Calculated properties

At the r2SCAN level, TiTa3N6 (C2, No. 5) shows a volume per atom of 11.8 A^3/atom.
According to r2SCAN, Y2MoN4 (I4/mmm, No. 139) has a volume per atom of 13.0 A^3/atom.